Simulation summary

A free-standing [110] nanowire (d = 1.02 nm) of tantalum mononitride (TaN) in Fm-3m, no. 225 (24 atoms/cell, cell formula Ta12N12) was studied in PBEsol on rescaled r2SCAN geometries (remark: this method missed its lab check on elements' work functions), where its workfunction ϕ equals 4.17 eV.

trisilylamine adsorbed on hydroxylated bixbyite In2O3(111), with 3.4 bridging OH per nm² (non-dissociative adsorption, θ = 0.56 nm⁻²) was studied in HSE06-D3//r2SCAN+rVV10 (remark: not checked against measurements; at best metastable, as a reacted form is lower in r2SCAN+rVV10; a bond of the surface opens), where its adsorbate binding energy Eb (more negative = stronger binding) equals -1.77 eV.

HCOOH* → CHOH* + O* on Rh(111) at an hfac precoverage of 1.3 nm⁻² (1.57 nm² cell, hfac: hexafluoroacetylacetonate) was studied in rev-vdW-DF2 (remark: this method missed its lab check on clean surfaces' barriers; the barrier may be too high, as the path starts above the reactants' lowest state), where its ETS − EIS, with the adsorbed reactant as initial state equals 1.04 eV and its Ea,rev (from separately adsorbed products) equals 0.88 eV.

A Zn atom (bonded to 5 O; to 4 O without the defect; 3.90 Å from the defect) at an O vacancy (charge +2; the missing O was bonded to 2 In and 2 Zn; nearest metals In at 2.4 Å, Zn at 2.5 Å, Zn at 2.7 Å, In at 2.8 Å and Zn at 2.9 Å) in amorphous indium-zinc oxide (1:2 In:Zn) was studied in HSE06 on r2SCAN geometries (remark: such values missed their lab check; a learned potential made the glass; includes a lasting rearrangement of the glass; the sign means little, as η is near 1), where its ⁶⁷Zn NQCC (C_Q) equals -13.5 MHz.

Within transition-state theory on HSE06//r2SCAN+rVV10 with r2SCAN+rVV10's prefactor, a single Ti adatom on 1.5%-biaxially-tensile-strained monolayer WS2 (remark: the same calculation in r2SCAN+rVV10 missed its lab check on barriers) is found to have a surface-diffusion hop rate per path, lowest-barrier direction, 25 °C of 570000 s⁻¹, a surface-diffusion hop rate per path, lowest-barrier direction, 100 °C of 1.7e+07 s⁻¹, a surface-diffusion hop rate per path, lowest-barrier direction, 250 °C of 8.5e+08 s⁻¹ and a surface-diffusion hop rate per path, lowest-barrier direction, 400 °C of 7.4e+09 s⁻¹.

Co_Au at the unstable stacking fault along the 1/6[11-2] slip path on (111) in gold (Au) in Fm-3m, no. 225 was studied in DFT (r2SCAN) (remark: not checked against measurements), where its segregation energy at the site closest to the fault plane (negative = bound) equals 0.053 eV, its segregation energy at the lowest-energy site near the fault (negative = bound) equals 0.001 eV and its Δγ per 1% of sites (dilute random solution estimate) equals 0.8 mJ/m².

Within LC-ωPBE-D3(BJ)/SMD//B3LYP-D4 with no outer waters, the aqueous conversion of [NbO(C2H4NO2)(C2H5NO2)(OH)2] (distorted octahedral, singlet, ligand bound by 1 amine N and 2 carboxyl O, protonated at amine N) to [NbO(C2H4NO2)2(OH)] (octahedral, singlet, ligand bound by 2 amine N and 2 carboxyl O) (balanced by liquid water; ligand, in any protonation state: glycinate) (remark: not checked against measurements) is found to have a ΔG⦵ at 25 °C of 4.4 kJ/mol.

An O atom (bonded to 1 H at 0.97 Å and 3 Zr at 2.17 to 2.66 Å; bonded to the added H; 2.0 Å into the amorphous ZrO2 from the interface) at interstitial H (charge +1; 2.4 Å into the amorphous ZrO2 from the interface) in a stack of a-ZrO2-coated a-Al2O3 was studied in HSE06 ΔSCF (remark: atoms' shifts narrowly missed their lab check; one small model of the interface), where its ΔEB(O 1s) referenced to the average line position inside the a-ZrO2 layer without the defect equals 1.48 eV.

a Ga dangling bond with three N back-bonds plus an added H atom near the interface between Si3N4 and the polar faces of GaN (at a depth of 0.6 Å in GaN, measured from interface 1 between its Ga face (0001) and Si3N4) was studied in hybrid DFT (HSE06) (remark: one site in one model; a metastable level; a lower structure may be missing; the passivant doesn't stay bonded at the defect; a form with H as a separate proton is probably lower; the defect moves or rebonds away from this site; this method missed its lab check), where its -1/-2 trap level above the GaN valence band edge equals 1.20 eV.

A Ga atom (neighbours O at 1.78, 1.84, 1.86 and 1.97 Å; nearest metal Ga at 2.94 Å; 3.69 Å from the defect) at an O vacancy with one H 3.6 Å away (charge 0; as H on metal; the missing O was bonded to 1 In, 2 Ga and 1 Zn; the metals nearest to the vacant site are Ga at 1.8 Å, Zn at 2.7 Å, Ga at 3.0 Å, Ga at 3.4 Å and Ga at 3.7 Å) in a-InGaZnO4 (low density, 4.75 g/cc) was studied in LAK on r2SCAN geometries (remark: not checked against measurements; a learned potential made the glass; the isotropic part lacks core polarization; this form is never the stable one in HSE06), where its ⁶⁹Ga isotropic hyperfine coupling constant equals 43.2 MHz, its ⁶⁹Ga principal hyperfine coupling (smallest in magnitude) equals 39.9 MHz, its ⁶⁹Ga hyperfine principal value (intermediate in magnitude) equals 40.1 MHz and its principal ⁶⁹Ga HFCC (largest in magnitude) equals 49.7 MHz.

An O atom (neighbours Ga at 2.09 Å (which has 5 O), In at 2.13 Å (5 O), In at 2.25 Å (5 O), In at 2.51 Å (6 O)) in amorphous indium-gallium oxide (1:1 In:Ga) (quenched structure 8, no defects, broadening of 1 eV, energy axis shifted so the ZnO peak matches experiment) was studied in r2SCAN with a full core hole (remark: such values missed their lab check; a learned potential made the glass), where its O K-edge absorption onset at a cross section of 0.25 Mb equals 531.28 eV, its absorption-weighted mean photon energy ⟨E⟩ at the O K edge from 528 to 548 eV equals 538.08 eV, its X-ray absorption peak energy Ep (O K edge, 1st of 3 peaks) equals 533.9 eV, its O K-edge absorption peak energy (2nd of 3 peaks) equals 535.7 eV and its O K-edge XANES peak position (peak 3 of 3) equals 537.5 eV.

S_O near the a-HfO2/monolayer WS2 interface (z = 6.0 Å into a-HfO2 (z = 0 at interface 1), bonding neighbors: 3 Hf) was studied in HSE06+D3(BJ) (remark: one site in one model; a metastable level; this method missed its lab check; includes rebonding), where its 1D configuration coordinate offset ΔQ, charge states +2/+1 equals 16.2 amu^½ Å.

Pt on Ge's site in Ge4Se3S in P-1 (an ordered alloy, on the 2i site with 1 S + 2 Se neighbours at a mean 2.53 Å) was studied in hybrid DFT (HSE06) (remark: a charge may not be stable; a further charge may be stable), where its upper limit of the stable charge-state range equals 1 e.

Within DFT (r2SCAN), Cd diffusing interstitially in trimolybdenum silicide (Mo3Si) in Pm-3n, no. 223 is found to have a q_Bader(Cd) at the transition state of -0.59 e, a transition-state cadmium magnetic moment of 0 μB, a V_rel (saddle point) of 28.9 Å^3, a shortest Cd-Si interatomic distance at the saddle point of 2.18 Å and a shortest Cd-Mo interatomic distance at the saddle point of 2.42 Å.

Within DFT (r2SCAN), silicon (Si) in P6_3/mmc, no. 194 (hexagonal-diamond structure) (remark: on a k-mesh that may miss the band edges) is found to have a computed energy gap of 0.62 eV. When Si (phase not stated) is measured, the band gap is 1.12 eV (indirect, intrinsic).

Within DFT (r2SCAN), a defect pair of a Ge dopant on an Al site and a La dopant on an Al site in α-aluminum oxide in R-3c, no. 167 (lowest-energy configuration for each charge state) (remark: its two charges lie on unlike sites or axes; not checked against measurements) is found to have a (−/+) CTL above the VBM of 4.83 eV, a rate of change with pressure of ET − EV for the (+1/-1) level of 30 meV/GPa and a d[EC − ε(+1/-1)]/dP of 20 meV/GPa.

Within hybrid DFT (HSE06), a defect pair of a La dopant on a Hf site and a Mg dopant on a Hf site in polar orthorhombic hafnia in Pca2_1, no. 29 (charge 0, spin 1/2, about C1 symmetry, nucleus: La with 8 O at 2.19 to 2.99 Å, part of the defect, 4.04 Å from the atom with the most spin) (remark: the electron may be partly the host's own) is found to have a spin-up minus spin-down electron count in the atom's Voronoi cell of 0.000 electrons.

Within vdW-DF2, tetrakis(dimethylamido)hafnium(IV) on the clean ZrN(100) surface (non-dissociative adsorption, θ = 0.73 nm⁻²) is found to have a shortest adsorbate–surface Hf–N distance of 2.41 Å.

Within DFT (r2SCAN), cleavage on the (110) plane of BAs in F-43m (cut between atomic planes 1.69 Å apart, with B and As outermost on both sides) is found to have a cleavage stress σ at an opening of 0.15 Å (unrelaxed) of 18.8 GPa, a cleavage stress σ at an opening of 0.3 Å (unrelaxed) of 29.6 GPa, a cleavage stress σ at an opening of 0.45 Å (unrelaxed) of 34.9 GPa, a cleavage stress σ at an opening of 0.6 Å (unrelaxed) of 36.4 GPa, a cleavage stress σ at an opening of 0.8 Å (unrelaxed) of 34.7 GPa and a cleavage stress σ at an opening of 1.05 Å (unrelaxed) of 29.2 GPa.

Ni(CH2CHCH2)Cp adsorbed on Al/Ni-terminated NiAl(110) precovered with 3.0 (Cp) per nm² (simulation cell of 1.64 nm² in the surface plane) was studied in rev-vdW-DF2 (remark: this method missed its lab check on clean surfaces; the clean surface's cell may differ in width), where its coverage-induced change in adsorption energy from the clean surface (positive if weaker) equals 0.06 eV.

A defect pair of an In dopant on a Ga site and a N vacancy in wurtzite gallium(III) nitride in P6_3mc, no. 186 (lowest-energy configuration for each charge state) was studied in hybrid DFT (HSE06) (remark: a charge isn't stable at this strain; not checked against measurements), where its Fermi level above EV at which the stable charge state changes between +2 and +1, for a hydrostatic volume change of -1.5% equals -0.105 eV, its thermodynamic transition level ε(+2/+1) relative to the valence band maximum under -2% biaxial strain in the (001) plane equals -0.294 eV and its Fermi level above EV at which the stable charge state changes between +2 and +1, for the lowest-energy defect orientation at -1% strain under uniaxial stress along [100] equals -0.080 eV.

Within ωB97M-V with measured sublimation enthalpies, the reaction Ir(C2H4)2(acac)(g) → Ir(s) + 2 CH2CO(g) + 2 C2H4(g) + 1/2 C2H2(g) + H2(g) (acac: acetylacetonate) (remark: this method missed its lab check) is found to have a ΔH(298 K) of reaction of 3.67 eV.

An ordered monolayer of C6H6O (R-OH → RO* + H*, R = phenyl, H* on a surface anion) on bare (101)-oriented anatase TiO2 substrate (packing density 3.45 molecules/nm², 2 per supercell) was studied in BEEF-vdW on rev-vdW-DF2 geometries (remark: not checked against measurements), where its per-molecule reaction energy ΔEr (from the uncoated surface and gaseous reactant, ΔEr < 0 favorable) equals -0.97 eV.

Within HSE06 on r2SCAN geometries, an O atom (bonded to 2 Ga and 1 Zn at 1.83 to 2.06 Å) in amorphous gallium-zinc oxide (5:1 Ga:Zn) (undefected host, quenched structure no. 6) (remark: such values missed their lab check; a learned potential made the glass) is found to have a ¹⁷O C_Q of -3.87 MHz.

Within DFT (r2SCAN), a Ga atom (bonded to 4 O; 3.63 Å from the defect) at an O vacancy holding one H (charge -1; as H on metal; the missing O was bonded to 2 Ga and 1 Zn; nearest metals Zn at 1.7 Å, Ga at 1.7 Å, Ga at 2.1 Å, Zn at 3.4 Å and Ga at 3.5 Å) in amorphous gallium-zinc oxide (1:1 Ga:Zn) (remark: such values missed their lab check; a learned potential made the glass; metals trap two of the electrons; the sign means little, as η is near 1) is found to have a quadrupole interaction constant C_Q of the ⁷¹Ga nucleus of 9.5 MHz and a ηQ of 0.98.

Within rev-vdW-DF2, an ordered monolayer of C6H6O (R-OH → RO* + H*, R = phenyl, H* on a surface anion) on clean (001) surface of monoclinic WO3 (packing density 3.69 molecules/nm², 2 per supercell) (remark: protons moved, so the layer isn't quite the equation's product) is found to have a ⟨N_bonds⟩ (molecule–surface) of 1 per molecule and an average distance from the adsorbate's O to the surface W atoms it is bonded to of 2.38 Å.

Within r2SCAN+rVV10, the HfSSe/SnS2 heterobilayer (HfSSe on top, S-Hf-Se from the bottom) with the top layer slid 1/6 of the long cell diagonal from AbC CaB stacking (strain-matched to a common lattice, stacking letters run upward with anion sites capitalized, AbC AbC falls at 1/3) (remark: not checked against measurements) is found to have a relative energy with respect to AbC AbC stacking of 47.40 meV per unit cell, an interlayer spacing d (between the facing atomic planes) of 3.405 Å and an electrostatic potential step Δφ across the slab (vacuum above minus below) of -81.4 mV.

Within B3LYP-D4/C-PCM, the third transition state (TS3) in the aqueous H2O2 oxidation of the Ge-Sn bond of the GeF3-SnH3 cluster model of GeSn (3 further explicit waters, etchant at 1 mol/L, multistep oxidation; at this point: Sn-O forms and Sn-O breaks) is found to have a length of the Ge–Sn bond to the leaving group of 6.126 Å and a magnitude of the imaginary wavenumber of 42 cm-1.

An O atom (neighbours Zn at 1.93 Å (which has 4 O), Zn at 1.95 Å (4 O), Zn at 2.00 Å (4 O), Zn at 2.13 Å (4 O)) in amorphous gallium-zinc oxide (1:2 Ga:Zn) (quenched structure 1, no defects, broadening of 1 eV, energy axis shifted so the ZnO peak matches experiment) was studied in LAK with a full core hole on r2SCAN geometries (remark: not checked against measurements; a learned potential made the glass), where its O K-edge XAS peak cross-section (1st of 3 peaks) equals 1.03 Mb, its σ_peak (O K-edge, 2nd of 3 peaks) equals 0.88 Mb and its O K-edge XAS peak height (absolute cross section, 3rd of 3 peaks) equals 0.46 Mb.

One impact of a neutral 25 eV H atom on clean α-quartz SiO2(0001) closed with siloxane bridges (incident along the normal, aimed at a point 0.1 Å from the highest Si atom, on a line that passes 1.57 Å from O at the top and 1.51 Å from O 0.1 Å below the top, slab at 0 K, depths below the host's highest atom, negative above it) was studied in r2SCAN molecular dynamics (remark: the pseudopotentials make the closest collision's repulsion too low; one trajectory, not a mean), where its projectile depth in the 5.8 fs snapshot equals -0.77 Å, its projectile depth in the 6.8 fs snapshot equals -1.36 Å, its projectile depth in the 7.7 fs snapshot equals -1.95 Å and its projectile depth in the 8.7 fs snapshot equals -2.54 Å.

Within CCSD(T)//ωB97X-D3(BJ), the gas-phase formation of NbH2F3 and AlH2F from NbHF4 and AlH3 via ligand exchange (remark: not checked against measurements) is found to have a ΔrH(298 K) of -17.9 kJ/mol.

Within PBE0-D3(BJ)/SMD//B3LYP-D4, H3PO4-assisted hydrolysis of the Si–N bond in the silicon nitride cluster model Si(NH2)3-N(SiH3)2 in aqueous solution (microsolvated by 3 extra waters, 1 mol/L etchant, associative route) (remark: this method missed its lab check; in ωB97M-V/SMD it lies below a neighboring minimum, so is no barrier from that side) is found to have a G_rel (TS5, H transfer, 25 °C, zero at separated reactants) of -53.9 kJ/mol.